{"formula": "Mg4SSe2Te", "sg": "P-4m2", "case": "+1.6% uniaxial strain along [110], other dimensions held", "xc": "PBEsol", "remark": "without LO-TO splitting", "highest Γ-point phonon frequency [cm-1]": 327}
{"formula": "C₂N₂Nb₃Ti", "sg": "No. 139", "xc": "PET-MAD-S 1.6 (machine-learned potential)", "remark": "without LO-TO splitting", "highest Γ-point phonon frequency [cm-1]": 577}
{"formula": "O₆SSnSr", "sg": "No. 149", "xc": "HSE06", "remark": "doubtful", "hole eff. mass (directional harmonic avg.) [m_e]": 4.929}
{"formula": "HgS₂Zn", "sg": "No. 31", "case": "+1.5% biaxial strain in the (001) plane", "xc": "mTASK", "calculated minimum vertical band gap [eV]": 1.789}
{"formula": "AsGa₄PSb₂", "sg": "No. 160", "xc": "r2SCAN+rVV10", "E_form [eV/atom]": -0.3}
{"formula": "ZnCd2Al3Bi3Te3", "sg": "Cm", "xc": "r2SCAN+D3(BJ)-ATM", "V/N [Å³ per atom]": 32}
{"formula": "CNNbTi", "sg": "No. 160", "xc": "HSE06", "calculated band-gap energy [eV]": 0.0}
{"formula": "Sn4CdTe5", "sg": "I4/m", "xc": "HSE06", "near-Fermi-level density of states (DOS, window half-width ≈ 0.2 eV) [states/eV per atom]": 0.080, "arithmetic mean of the Voigt and Reuss shear moduli [GPa]": 24.17, "Hill Young's modulus E_H [GPa]": 61.31, "Poisson's ratio (Voigt–Reuss–Hill average)": 0.269, "longitudinal wave velocity of the polycrystalline aggregate [km s⁻¹]": 3.425, "transverse wave speed c_T in a polycrystalline solid [km s⁻¹]": 1.927}
{"formula": "Ir₂NbRu", "sg": "No. 123", "xc": "r2SCAN", "E_form [eV/atom]": -0.5}
{"formula": "C₃Si₂Ta", "sg": "No. 156", "case": "-1% uniaxial strain along [0001]", "xc": "PBEsol", "near-Fermi-level density of states (DOS, window half-width ≈ 0.2 eV) [states/eV per atom]": 0.390, "strain energy [meV per atom]": 1.410, "uniaxial stress (tension positive) [GPa]": -4.005}
{"formula": "Ba₅CaMg₃Sr₃", "sg": "No. 35", "xc": "PBEsol", "longitudinal wave velocity of the polycrystalline aggregate [km s⁻¹]": 2.774, "transverse wave speed c_T in a polycrystalline solid [km s⁻¹]": 1.613, "Debye temperature from elastic wave velocities [K]": 148.9}
{"formula": "antiperovskite Co₃NPd", "xc": "HSE06", "V/N [Å³ per atom]": 11}